First-principles data

InGaZnO4 in a low-density amorphous state at 5.53 g/cm³, O atom (bonded to 1 In, 1 Ga and 1 Zn; to 1 In, 1 Ga and 2 Zn without the defect; 2.70 Å from the defect) at an O vacancy (charge +2; the missing O was bonded to 3 In and 1 Ga; nearest metals Ga at 2.1 Å, In at 2.4 Å, In at 2.4 Å, In at 2.6 Å and In at 3.1 Å) by LAK on r²SCAN geometries (remark: such values missed their lab check; a learned potential made the glass) -> nuclear quadrupole coupling constant C_Q of ¹⁷O 2.83 MHz